| Crystal | Space group | System | Method | Remark | Result |
|---|---|---|---|---|---|
| Sc2InAlN4 | P2/m | +0.75% uniaxial strain along [001] | GGA-PBE | - | energy relative to the unstrained cell 0.620 meV/atom; uniaxial stress, positive in tension 2.491 GPa |
| tetradymite-type Sb2SeTe2 | - | +3% biaxial strain in the (0001) plane, other dimensions held | MACE-MPA-0+D3(BJ) (machine-learned potential) | - | energy relative to the unstrained cell 14.20 meV/atom; mean in-plane stress, positive in tension 2.380 GPa |
| Si | C2/m | +1.2% uniaxial strain along [100] | PET-MAD-S 1.6 (machine-learned potential) | - | energy relative to the unstrained cell 1.149 meV/atom; uniaxial stress, positive in tension 1.450 GPa |
| InGa4YN6 | P3m1 | -1.5% biaxial strain in the (0001) plane, other dimensions held | PET-OMat-S (machine-learned potential) | - | energy relative to the unstrained cell 6.282 meV/atom; mean in-plane stress, positive in tension -5.112 GPa |
| BaSrTi2O6 | Imm2 | -1.5% biaxial strain in the (001) plane | MACE-MPA-0 (machine-learned potential) | - | energy relative to the unstrained cell 6.265 meV/atom; mean in-plane stress, positive in tension -5.330 GPa |
| NbSeTe | P3m1 | +0.75% biaxial strain in the (0001) plane | PBE+D3(BJ) | - | energy relative to the unstrained cell 1.048 meV/atom; mean in-plane stress, positive in tension 1.236 GPa |
| InAlNSb | R3m | -2.25% uniaxial strain along [1-100] | GGA-PBE | doubtful | energy relative to the unstrained cell 0.890 meV/atom |
| CdZnSSe | P3m1 | +1% biaxial strain in the (0001) plane | Stillinger-Weber (force field) | - | energy relative to the unstrained cell 2.020 meV/atom; mean in-plane stress, positive in tension 1.367 GPa |
| rock-salt ZrN | Fm-3m | +1% uniaxial strain along [110] | PET-OMAD-S (machine-learned potential) | - | energy relative to the unstrained cell 1.030 meV/atom; uniaxial stress, positive in tension 2.803 GPa |
| petedunnite (CaZnSi2O6) | C2/c | +2.25% shear strain between [100] and [010] | PET-OMat-S (machine-learned potential) | - | energy relative to the unstrained cell 0.793 meV/atom; shear stress 0.957 GPa |
| Pt3Zn3Sn2 | Pm | +1.6% uniaxial strain along [010], other dimensions held | SevenNet-0 (machine-learned potential) | - | energy relative to the unstrained cell 1.654 meV/atom; uniaxial stress, positive in tension 1.713 GPa |
| In4As3Sb | Cm | -1% biaxial strain in the (001) plane | PET-OMat-S (machine-learned potential) | - | energy relative to the unstrained cell 1.564 meV/atom; mean in-plane stress, positive in tension -0.803 GPa |
| In2Ga2PAs3 | Pm | -3.6% biaxial strain in the (001) plane | GGA-PBEsol | - | energy relative to the unstrained cell 26.77 meV/atom; mean in-plane stress, positive in tension -4.872 GPa |
| CdInAlO4 | R3m | +2% uniaxial strain along [0001] | PET-OMAD-S (machine-learned potential) | - | energy relative to the unstrained cell 2.928 meV/atom; uniaxial stress, positive in tension 3.854 GPa |
| CsO3Cl | Pnma | +1.2% biaxial strain in the (001) plane | PET-OMat-S (machine-learned potential) | - | energy relative to the unstrained cell 0.301 meV/atom; mean in-plane stress, positive in tension 0.164 GPa |
| Ge4SnC3 | P3m1 | +1% biaxial strain in the (0001) plane | PET-OMat-S (machine-learned potential) | - | energy relative to the unstrained cell 1.972 meV/atom; mean in-plane stress, positive in tension 1.932 GPa |